crystal & symmetry & system & functional & remark & result \\
\hline
CaC2-type barium dioxide & - & -4.5% (110) biaxial strain, out-of-plane dimension fixed & GW (G0W0@HSE06) & - & theoretical band gap 4.29 eV \\
Y3PdIn2 intermetallic & P-3m1 & - & PET-OMAD-S (machine-learned potential) & - & volume 24.0 Å³ per atom \\
ZnHg4SSeTe3 & Cm & - & PBEsol & - & bulk modulus 47 GPa \\
FePt2Cd intermetallic & P4/mmm & - & PBEsol+DMFT & - & largest lasting moment of a d shell in the paramagnet 2.833 μB; largest instantaneous moment of a d shell 2.985 μB \\
silver aluminum boride (AgAl2B6) & P6/mmm & - & HSE06 & - & lowest optical phonon at the zone centre (negative if imaginary) 131.2 cm⁻¹ \\
Co4Ti3Fe intermetallic & Im-3m & - & PBEsol & - & volume 12.1 Å³ per atom \\
sodium yttrium silver selenide (NaY2AgSe4) & P2/m & - & MS2 & - & theoretical smallest direct gap 2.270 eV \\
Na4Br2IClF4 & Amm2 & - & PBEsol & doubtful & hole mass (harmonic mean over directions) 2.008 m_e \\
Zn5S3SeTe & Imm2 & - & LDA & - & formation energy -0.71 eV per atom \\
barium titanium niobium oxide (BaTiNb2O8) & P-3m1 & ε_[11-20] = -1.5%, uniaxial & HSE06 & - & theoretical band gap 4.53 eV \\
lithium aluminum ditelluride & P-3m1 & - & SCAN+rVV10 & - & volume 23.9 Å³ per atom \\
magnesium zinc germanide (Mg3Zn5Ge4) & P-43m & - & PBEsol & - & formation energy -0.05 eV per atom \\